DFT results

Crystal, System, Method, Remark, "Zn 2p3/2 BE (vs. E_vac of the adsorbate-free surface, one-point calibration to experiment) [eV]"
non-crystalline InGaZnO4 carrying 6.9 OH per nm² of surface, "surface Zn atom (bonded to 3 O, and to Cl of the adsorbate; 0.6 Å below the adsorbate-free surface's top heavy atom) beside intact adsorbed ZnCl2, adsorbed at a surface density of 0.86 × 10¹⁴ per cm²", PBEsol ΔSCF on r2SCAN+rVV10 geometries, "its lab check passed, but had no case like this; one small patch, and a learned potential made the glass; the surface is metastable, as it has a lower form; its calibration, in a metal, may not carry over; a bond of the surface opens", 1026.41
"hydroxylated wurtzite ZnO(0001), with 5.6 bridging OH per nm²", "Zn atom (in HOZn; bonded to O, and to 2 O of the surface) of the adsorbed product of the step O-ZnEt* + H2O → O-Zn(OH)* + C2H6 (earlier: ZnEt2 binds at O-H and loses Et as C2H6), coverage 0.92 per nm²", r2SCAN ΔSCF on r2SCAN+rVV10 geometries, "its lab check passed, but had no case like this; the slab has an unscreened polarization field; the slab's own field lowers the top's lines by roughly 0.2 eV against the substrate's; its calibration, in a metal, may not carry over; the product may have lower forms", 1025.05